Computed values

Ir in Fm-3m, W migration by the vacancy mechanism, on Ir's site, paired with a vacancy of Ir by PBEsol on r2SCAN geometries (remark: the same calculation in r2SCAN missed its lab check on differences between solutes) → intrinsic diffusion activation energy (equilibrium vacancies) 5.11 eV, extrinsic diffusion activation energy (fixed vacancy concentration) 3.27 eV
SiFI adsorbate on PtSi(011) with Si termination, indexed with axes b < a < c by rev-vdW-DF2 → shortest Si(adsorbate)–Si(surface) bond length 2.44 Å, shortest Si-Pt distance (adsorbate Si, surface Pt) 2.46 Å, d(F–Si) in the adsorbate 1.62 Å, d(Si–I) in the adsorbate 2.52 Å
amorphous SiO2 with 4.1 OH/nm², reaction O-H* + Hf(NEtMe)4 → O-Hf(NEtMe)3* + HNEtMe (Hf(NEtMe)4 = tetrakis(ethylmethylamido)hafnium) at a full inhibitor layer of butylphosphonic acid (bound by BuPO3H2 + OH* → PC4H10O3* + H2O; 3.4 per nm²), less one molecule per cell,, 1.45 nm² cell, gas at 10 Pa by transition-state theory on rev-vdW-DF2//r2SCAN+rVV10 (remark: not checked against measurements; an unconfirmed saddle; one patch of a glass that a learned potential made; the separated products may be too high; the slab has a lower form; with estimated vibrations) → log10(net TOF / s⁻¹) at 150 °C, without competing reactions -3.6, log10(net TOF / s⁻¹) at 250 °C, without competing reactions -4.5, log10(net TOF / s⁻¹) at 350 °C, without competing reactions -5.0
gaseous SO, name: sulfur monoxide by r2SCAN-D4//ωB97X-D3(BJ) (remark: this method's mean absolute error is over its lab check's limit) → EA_adiab 0.99 eV